DFT results

At the BEEF-vdW level, ordered Ti2Sn0.5Ge0.5AsTe2 (space group No. 121) (at 6 gigapascals) shows a density of states within about 0.4 eV of the Fermi level of 0.551 states/eV per atom. At the DD-r²SCANH+SOC level, CsMgTlF4 (space group I4mm) shows a calculated smallest direct gap of 7.019 eV. At the r2SCAN level, Ag2AuIn (space group No. 123) shows a volume of 18.4 Å³/atom. At the r2SCAN level, BaSc3Al8 (space group No. 156) shows a density of states within about 0.4 eV of the Fermi level of 0.551 states/eV per atom. At the PBEsol level, KNa2POS3 (space group No. 8) ((001)-plane biaxial strain: +3%) shows an energy relative to the unstrained cell of 3.599 meV/atom and a mean in-plane stress, positive in tension of 0.747 GPa. According to AM05, rhombohedral LaFeO3 ((0001)-plane biaxial strain: -2.4%) has a net magnetic moment of 0.65 μB/atom. When unstrained LaFeO3 (orthorhombic perovskite, Pnma) is measured, the saturation moment per atom is 0.0088 μB (single crystal, in a saturating field, weak ferromagnetic moment of canted antiferromagnet). At the mBEEF level, NbMo3C2N2 (space group No. 164) shows a density of states within about 0.2 eV of the Fermi level of 0.260 states/eV per atom. At the r2SCAN level, AlSiCN (space group No. 156) ((0001)-plane biaxial strain: +2.4%) shows a calculated band gap of 4.01 eV. At the HSE12s level, EuMn2Sb2 (space group No. 164) (remark: not the ground state) shows a net magnetic moment of 3.40 μB/atom. According to HSE06, K2PdF3Cl (space group No. 38) has a calculated band gap of 3.47 eV. According to HISS, L11 CuNi (space group No. 166) has a calculated band gap of 0.00 eV. According to BEEF-vdW, Ir4Ni (space group No. 166) has a volume of 14.0 Å³/atom.